Simulation summary

At the ωB97X-D3(BJ) level, gaseous LaEt2(OH) (name: diethyl(hydroxo)lanthanum) shows a La–C distance (center to ligand) of 2.493 angstrom, a r(La-O) of 2.187 angstrom, a C–La–C angle of 112 ° and an angle subtended at La by C and O of 119 °.